Computed values

We ran r2SCAN+rVV10 on RuIBr2 [No. 38] and found that its E_form is -0.3 eV per atom.
We ran r2SCAN+rVV10 on C8H7CoN3OS2 [P-1] and found that its E_form is 0.0 eV per atom.